Simulation summary

PBEsol+D3(BJ) run on indium aluminum antimonide (In2AlSb3) (space group I-4m2), (1 0 0) surface, thickness t = 9.1 Å (remark: doubtful: it includes the strain energy of another functional's geometry) finished: γ_surf = 0.74 J m⁻²
SevenNet-l3i5 (machine-learned potential) run on ClCsFH(0 1 0) surface (space group Ima2), thickness t = 10.3 Å finished: γ_surf = 0.12 J m⁻²
CHGNet 0.3.0 (machine-learned potential) run on sodium carbide (NaC) (space group I41/acd), (1 1 0) surface, thickness t = 7.1 Å finished: γ_surf = 0.34 J m⁻²
PBEsol run on tantalum niobium silicide (Ta2NbSi6) (space group C222), (0 0 1) surface, thickness t = 19.8 Å (remark: doubtful: it includes the strain energy of another functional's geometry) finished: γ_surf = 2.67 J m⁻²